yttrium silver carbide (Y2AgC) (space group P21/m, no. 11)
functional: r2SCAN meta-GGA
electronic DOS at the Fermi energy: 0.50 per eV per atom

Hf3Co2Ru (space group P4/mmm)
functional: r2SCAN meta-GGA
electronic DOS at the Fermi energy: 0.36 per eV per atom

Mn8Ga4CN3 (space group P-3m1, no. 164)
functional: r2SCAN meta-GGA
electronic DOS at the Fermi energy: 0.44 per eV per atom

intermetallic Hf4Ru2In5 (space group P2/m, no. 10)
functional: r2SCAN meta-GGA
electronic DOS at the Fermi energy: 0.52 per eV per atom

RbCr2F12 (space group P1)
functional: r²SCAN+U+rVV10
electronic DOS at the Fermi energy: 0.49 per eV per atom

intermetallic NiCu4Zn3 (space group C2/m, no. 12)
functional: r2SCAN meta-GGA
electronic DOS at the Fermi energy: 0.31 per eV per atom

intermetallic SrCa2Pt2 (space group P4/mbm, no. 127)
functional: r2SCAN meta-GGA
electronic DOS at the Fermi energy: 0.18 per eV per atom

intermetallic Hf8Pd3In (space group P4/mmm, no. 123)
functional: r2SCAN meta-GGA
electronic DOS at the Fermi energy: 0.66 per eV per atom

intermetallic ScMgPdPt (space group F-43m, no. 216)
functional: r2SCAN meta-GGA
electronic DOS at the Fermi energy: 0.56 per eV per atom

intermetallic Zr3Ru2Pd (space group P4/mmm, no. 123)
functional: r2SCAN meta-GGA
electronic DOS at the Fermi energy: 0.73 per eV per atom

titanium arsenide (Ti4As3) (space group I-43d, no. 220)
functional: r2SCAN meta-GGA
electronic DOS at the Fermi energy: 0.84 per eV per atom

intermetallic LaTiRh (space group P4/nmm, no. 129)
functional: r2SCAN meta-GGA
electronic DOS at the Fermi energy: 1.10 per eV per atom

Hf3Zr2Sn2 (space group C2/m)
functional: r2SCAN meta-GGA
electronic DOS at the Fermi energy: 0.72 per eV per atom

intermetallic La12Ni6Sn (space group Im-3, no. 204)
functional: r2SCAN meta-GGA
electronic DOS at the Fermi energy: 1.09 per eV per atom

Ti2NbIr5 (space group Pbam)
functional: r2SCAN meta-GGA
electronic DOS at the Fermi energy: 0.52 per eV per atom

CrMnRh2 (space group P4/mmm)
functional: r2SCAN meta-GGA
electronic DOS at the Fermi energy: 1.08 per eV per atom

molybdenum iron boride (Mo4FeB3) (space group I4/mcm, no. 140)
functional: r2SCAN meta-GGA
electronic DOS at the Fermi energy: 0.47 per eV per atom

nickel aluminum silicide (Ni5AlSi2) (space group Pbam, no. 55)
functional: r2SCAN meta-GGA
electronic DOS at the Fermi energy: 0.48 per eV per atom

intermetallic La5Al2 (space group Ibam, no. 72)
functional: r2SCAN meta-GGA
electronic DOS at the Fermi energy: 1.06 per eV per atom

palladium silver germanide (Pd6AgGe) (space group P4/mmm, no. 123)
functional: r2SCAN meta-GGA
electronic DOS at the Fermi energy: 0.62 per eV per atom

Ce6CO5 (space group C2/m, no. 12)
functional: r2SCAN meta-GGA
electronic DOS at the Fermi energy: 0.88 per eV per atom

La2Co3PtAs4 (space group P-4m2)
functional: r2SCAN meta-GGA
electronic DOS at the Fermi energy: 0.37 per eV per atom

intermetallic Mg7Ag2Ga (space group P3m1, no. 156)
functional: r2SCAN meta-GGA
electronic DOS at the Fermi energy: 0.34 per eV per atom

intermetallic Ti4NbRu3 (space group Pmmm, no. 47)
functional: r2SCAN meta-GGA
electronic DOS at the Fermi energy: 0.72 per eV per atom

tantalum sulfide (Ta6S) (space group P-1, no. 2)
functional: r2SCAN meta-GGA
electronic DOS at the Fermi energy: 0.50 per eV per atom

intermetallic TiNbPt2 (space group P4/mmm, no. 123)
functional: r2SCAN meta-GGA
electronic DOS at the Fermi energy: 0.63 per eV per atom

Ti2TaFe3 (space group P4/mmm)
functional: r2SCAN meta-GGA
electronic DOS at the Fermi energy: 0.49 per eV per atom

gadolinium scandium oxide (Gd3ScO) (space group Pm-3m, no. 221)
functional: r2SCAN meta-GGA
electronic DOS at the Fermi energy: 0.98 per eV per atom

intermetallic PuGa4 (space group Imma, no. 74)
functional: r2SCAN meta-GGA
electronic DOS at the Fermi energy: 0.47 per eV per atom

intermetallic La2Au4InAl3 (space group P-4m2, no. 115)
functional: r2SCAN meta-GGA
electronic DOS at the Fermi energy: 0.55 per eV per atom

lithium gold vanadium oxide (Li2AuVO2) (space group P-3m1, no. 164)
functional: r2SCAN meta-GGA
electronic DOS at the Fermi energy: 0.34 per eV per atom

Ti6GeBi2 (space group P-62m, no. 189)
functional: r2SCAN meta-GGA
electronic DOS at the Fermi energy: 0.58 per eV per atom